crystal; symmetry; theory; remark; ΔH_f [eV/atom]; experiment
monoclinic AgBS2; C2/c, monoclinic; MS1; doubtful: it includes the strain energy of another functional's geometry; -0.3; -
tetragonal LaPtGe2Sn; I4mm, tetragonal; r2SCAN+rVV10; -; -0.7; -
tetragonal Ti4WRu3; P4/mmm, tetragonal; AM05; -; -0.5; -
orthorhombic ordered SiSe1.5S0.5; Fmm2, orthorhombic; HSE; -; 0.3; -
rhombohedral CuAuSn; R-3m, rhombohedral; PET-MAD-S 1.6 (machine-learned potential); -; 0.0; -
monoclinic Cd4Zn2Se3STe2; C2, monoclinic; GGA-PBEsol; -; -0.5; -
orthorhombic Sc2S3; Pnma, orthorhombic; r²SCAN; -; -2.1; Sc2S3 (Fddd): formation enthalpy -1171.5 kJ/mol (298 K)
monoclinic ordered RaBa0.5Sr1.5Se3; Cm, monoclinic; GGA-PBEsol; doubtful: it relaxed to a cell whose proportions differ from the given one's by over 8%; -2.0; -